At the r2SCAN+rVV10 level, the reaction Si2H6(g) → SiH3* + SiH3* (dissociative adsorption; SiH3 goes to the In atom and SiH3 to the P atom) at two bonded surface atoms (bare In and bare P) on clean InP(110) surface (1.47 nm² supercell) shows a length of the new Si-In bond in the product of 2.58 Å and a length of the new Si-P bond in the product of 2.23 Å.